Computed values

[transition-state theory on r2SCAN+rVV10] SiO2(101) surface (α-cristobalite) bearing 4.9 OH/nm² as single silanols, reaction O-AlMeCl* + NH3 → O-AlCl(NH2)* + CH4 (co-reactant's ligand exchange; following O-H* + AlMe2Cl → O-AlMeCl* + CH4; the grafted Al is bonded to one O and one OH of the surface), 1.63 nm² cell (remark: this method missed its lab check on barriers): base-10 logarithm of the per-site rate (s⁻¹, per free site) of barrier crossing from the gas at 1 Torr and 300 °C = 1.1, base-10 logarithm of the per-site rate (s⁻¹, per free site) of barrier crossing from the gas at 1 Torr and 400 °C = 1.1, common logarithm of the rate constant in s⁻¹ for the adsorbed reactant to cross the barrier at 100 °C = -4.3, common logarithm of the rate constant in s⁻¹ for the adsorbed reactant to cross the barrier at 200 °C = -0.9, common logarithm of the rate constant in s⁻¹ for the adsorbed reactant to cross the barrier at 300 °C = 1.3, common logarithm of the rate constant in s⁻¹ for the adsorbed reactant to cross the barrier at 400 °C = 2.8